Calculations on O-adsorbed Ir(111) (θ = 5.2 O/nm², initially adsorbate-free surface) (0.76 nm² surface cell) with RPBE//r²SCAN+rVV10 (remark: r2SCAN+rVV10 missed its lab check on level shifts) yield an electronic work function of 5.67 eV and a work function change upon surface modification of 0.31 eV. With rev-vdW-DF2//r²SCAN+rVV10, we obtain for N-adsorbed Al(100) (θ = 9.4 N/nm², initially adsorbate-free surface) (1.27 nm² surface cell) (remark: a rebuilt layer, which a real surface needn't reach; r2SCAN+rVV10 missed its lab check on level shifts) an electronic work function of 3.90 eV and a work function change upon surface modification of -0.54 eV. With DFT-r2SCAN, we obtain for an isolated [001] nanowire with a diameter of 0.44 nm, made of Al3Hf intermetallic [No. 139] (D022, Al6Hf2 per repeat unit, i.e. 8 atoms) (remark: this method missed its lab check on elements' work functions; partly reconstructed from the ideal cut; magnetic here, unlike the bulk, perhaps spuriously) a workfunction ϕ of 4.22 eV. With DFT-r2SCAN, we obtain for a freestanding 1.95-nm-thick (100)-oriented thin film of OsAl intermetallic [No. 221] (13-layer slab, Al-terminated on both sides) (remark: this method missed its lab check on elements' work functions) a workfunction ϕ of 3.07 eV. Calculations on a freestanding 0.38-nm-thick (101)-oriented thin film of ditungsten nitride (W2N) [No. 141] (6 atomic planes, top and bottom surfaces W-terminated, each truncated 0.94 Å outside the adjacent N/W plane) with PBEsol on rescaled r²SCAN geometries (remark: this method missed its lab check on elements' work functions) yield a workfunction ϕ of 4.30 eV. With RPBE//r²SCAN+rVV10, we obtain for S-adsorbed W(110) (θ = 10.6 S/nm², initially adsorbate-free surface) (0.85 nm² surface cell) (remark: r2SCAN+rVV10 missed its lab check on level shifts) an electronic work function of 4.78 eV and a work function change upon surface modification of 0.14 eV. Calculations on an isolated [110] nanowire with a diameter of 0.56 nm, made of osmium monosilicide (OsSi) [No. 221] (modeled as a periodic Os4Si4 cell of 8 atoms) with PBEsol on rescaled r²SCAN geometries (remark: this method missed its lab check on elements' work functions) yield a workfunction ϕ of 4.88 eV. With RPBE on rescaled r²SCAN geometries, we obtain for a freestanding 0.83-nm-thick (110)-oriented thin film of hafnium disilicide (HfSi2) [No. 63] (atomic layers: 14, termination: Si on both faces, as-cut spacing to next Si layer: 0.38 Å) (remark: this method missed its lab check on elements' work functions) a workfunction ϕ of 4.92 eV.